With optPBE-vdW, we obtain for a Co2 Cu2 Pt1(110) slab (Immm, No. 71) (4.2 Å film) an electron work function of 5.2 eV.
Calculations on Ba3 Hf1 P6 Zr2 (C2/m, No. 12) with GGA-PBEsol yield an electronic density of states near the Fermi level (within about 0.4 eV) of 0.233 states/eV per atom, a polycrystalline shear modulus in the Voigt-Reuss-Hill approximation of 44.77 GPa, a Young's modulus (Voigt–Reuss–Hill average) of 112.5 GPa, a Γ-point frequency of the computational cell's topmost phonon branch of 313.3 cm^-1, an E$_{mix}$ (ref. BaZrP$_{2}$ and BaHfP$_{2}$, both R-3m) of 0.340 meV atom⁻¹ and a Hill-averaged Poisson ratio of 0.257.
With r²SCAN, we obtain for a Sn1 Ti2(001) slab (Cmcm, No. 63) (4.4 Å film) a surface energy of 1.7 J/m².
With OFR2, we obtain for Li1 Na5 O6 (R32, No. 155) a conduction-band effective mass of 0.60 m_0.
With vdW-DF3-opt1, we obtain for Fe1 Hf3 Sn2 Zr3 (P-62m, No. 189) an electronic density of states near the Fermi level (within about 0.4 eV) of 0.963 states/eV per atom.
With GGA-PBEsol, we obtain for cobalt on the vanadium site (Co$_{V}$) in AlB2-type VB$_{2}$ (1 in 8) a substitution energy E$_{sub}$ of 2.8 eV.
With GGA-PBEsol, we obtain for an Ag2 Co1 Cu2(001) slab (I4/mmm, No. 139) (9.0 Å film) a magnetic moment per atom of 0.3 μB/atom.
With GGA-PBEsol, we obtain for a neutral Ti-on-Ni antisite in HfTiNi4 (F-43m) (24-atom cell) an electronic density of states near the Fermi level (within about 0.4 eV) of 1.072 states/eV per atom.
With EV93, we obtain for a Mo1 Ni1 Pd1 Pt1(110) slab (P4mm, No. 99) (7.7 Å film) an electronic density of states near the Fermi level (within about 0.2 eV) of 1.199 states/eV per atom.
With r²SCAN, we obtain for neutral antisite vanadium on the manganese sublattice (next to 6 Mn and 8 V) in Mn3 Ta1 V2 (P4/mmm, No. 123) (24-atom cell) an electronic density of states near the Fermi level (within about 0.4 eV) of 0.500 states/eV per atom.
With GGA-PBEsol, we obtain for Al3 Pd1 Ta2 (P6$_{3}$/mmc, No. 194) a minimum optical phonon frequency ω$_{min}$ at the Γ point (imaginary modes negative) of 102.8 cm^-1.
With HSE, we obtain for Mg2OS (I-42d) an average volume per atom of 16 A^3/atom.
Calculations on the (100) surface of BaAl2S4 (I422) (7.7 Å film) with r²SCAN yield an ionization potential of 6.5 eV.
Calculations on a Cs2 H2 S4 Th1(110) slab (P-1, No. 2) (6.5 Å film) with optPBE-vdW (remark: doubtful: it includes the strain energy of another functional's geometry) yield a surface energy of 0.4 J/m².
With PET-MAD-S 1.6 (machine-learned potential), we obtain for a Cd2 Mg1 Te3(010) slab (Cc, No. 9) (13.7 Å film) a surface energy of 0.3 J/m².
With DFT-LDA, we obtain for the (010) surface of RbHgF2Br (P21/m) (4.8 Å film) (remark: doubtful: it includes the strain energy of another functional's geometry) a surface energy of 0.2 J/m².